the product complex of the gas-phase ligand exchange Pt(acac)2 + Al(CH3)2Cl → Pt(acac)Cl + Al(acac)(CH3)2, singlet; acac: acetylacetonate by ωB97X-D3(BJ) => Pt-O distance (bond that the reaction breaks) 3.52 Å, Pt-O Mayer bond order (bond that the reaction breaks) 0.03, Al-Cl distance (bond that the reaction breaks) 3.56 Å, Al-Cl Mayer bond order (bond that the reaction breaks) 0.06, Pt-Cl distance (bond that the reaction forms) 2.27 Å, Pt-Cl Mayer bond order (bond that the reaction forms) 0.86
loss of H⁺ from [Cr(C4H5O6)(H2O)4]²⁺ to form [Cr(C4H4O6)(H2O)4]⁺ in aqueous solution, ligand, in any protonation state: L-tartrate by LC-ωPBE-D3(BJ)/SMD//B3LYP-D4 with no outer waters and a literature proton hydration energy (remark: the same calculation in ωB97M-V/SMD missed its lab check; the method's mean absolute error on like measurements is 4.1 log units) => pKa at 25 °C -6.2
the reaction CH3OH* → CH3O* + H* on Ru(0001) precovered with 11.8 F per nm², 1.02 nm² cell by rev-vdW-DF2 (remark: the barrier may be too high, as the path starts above the reactants' lowest state) => O-H distance in the transition state (breaking bond) 1.45 Å, magnitude of the transition state's imaginary frequency (rigid slab) 1202 cm-1, net Bader charge on the adsorbate in the transition state -0.11 e, zero-point correction to the forward barrier -0.22 eV
wurtzite aluminum nitride (space group P63mc, no. 186), magnesium atom occupying an aluminum lattice site paired with a carbon atom occupying a nitrogen lattice site, lowest-energy configuration for each charge state by HSE06 (remark: the pair may not be bound; not checked against measurements) => transition level above valence band (-1/-2) 3.06 eV, pressure coefficient of the transition level's height above the valence band (-1/-2) 6 meV/GPa, pressure coefficient of the transition level's depth below the conduction band (-1/-2) 38 meV/GPa